First-principles data

bond-breaking step that turns adsorbed C2H2 into adsorbed CHC plus hydrogen adatom on Al/Ni-terminated NiAl(110)
functional: optB88-vdW//rev-vdW-DF2
remark: not checked against measurements
reaction energy with each species adsorbed separately: 0.51 eV

interstitial Cu in organosilicate glass (SiCOH) with a methyl-to-Si ratio of 1, mean over cells' lowest sites
functional: PBEsol on r2SCAN geometries
remark: not checked against measurements; the glass is a bond-switching model; inside a band
double donor level (2+/+) above Ev: -0.61 eV

monoclinic (P21/c) ZrO2 with Ce on 12.5% of the cation sites, clamped to the polar phase's (001) plane at +2% biaxial strain, in its own lowest orientation, one quasi-random Zr28Ce4O64 cell
functional: GGA-PBEsol
remark: not checked against measurements
average clamped static dielectric constant: 22.2
εr,⊥ (static, clamped), long axis and twofold axis in the film's plane: 24.8
mean optical dielectric constant: 5.55
lowest principal static dielectric constant at constant strain: 19.4
intermediate principal static dielectric constant at constant strain: 22.4
largest principal static εr at constant strain: 24.8

AlMe2(OiPr) adsorbed on hydroxylated monoclinic HfO2(-111), with 2.3 terminal OH, 2.3 bridging OH and 2.3 H2O per nm², coverage 0.76 per nm², intact
functional: ωB97M-V//r2SCAN+rVV10
remark: not checked against measurements; counts from the monomer, though the vapour can be largely dimers
adsorption energy (negative if bound): -2.39 eV

interstitial H in amorphous Ga-Zn oxide (Ga:Zn = 1:2), 156-atom sample no. 6
functional: r²SCAN
remark: a learned potential made the glass; the activation energy is too high, to judge by measurements; a lower path may be missing
migration energy for long-range transport measured from the global-minimum site, charge state +1: 1.30 eV

unsupported (010) nanosheet comprising 6 cationic layers of orthorhombic Pca21-Hf0.5Zr0.5O2, polar axis c, Hf and Zr in alternate planes, with 1 NH3 taken up on each face per 27 Å² cell
functional: r2SCAN+rVV10
remark: not checked against measurements
layer-averaged cation Bader charge (cation layer 1 from the surface, mean of top and bottom): 2.59 e
layer-averaged cation Bader charge (cation layer 2 from the surface, mean of top and bottom): 2.66 e
layer-averaged cation Bader charge (cation layer 3 from the surface, mean of top and bottom): 2.67 e

reaction Rh(acac)(cod)* → Rh(cod)* + acac* on Rh(111) precovered with 5.7 NH per nm², 1.57 nm² cell, acac: acetylacetonate, cod: 1,5-cyclooctadiene
functional: rev-vdW-DF2
remark: this method missed its lab check on clean surfaces' barriers; it binds differently on the clean surface; the clean surface's value is doubtful
change in apparent activation energy relative to the clean surface, both measured from the gas phase: 2.11 eV

the aqueous oxidation of the In-As bond of In(OH)2(H2O)-AsH2 (a cluster model of InAs) by Br2, 3 further explicit waters, etchant at 1 mol/L, multistep oxidation
functional: PBE0-D3(BJ)/SMD//B3LYP-D4
remark: this method missed its lab check; no saddle was found, so a constrained structure stands in for it; in ωB97M-V/SMD it lies below a neighboring minimum, so is no barrier from that side; includes the metal's uptake of water; the metal may hold too few waters
Gibbs energy of the first transition state relative to the separated reactants (As-Br forms and Br-Br breaks, 25 °C): 6.4 kJ/mol
Gibbs energy of the second transition state relative to the separated reactants (As-Br forms and In-As breaks, 25 °C): -163.7 kJ/mol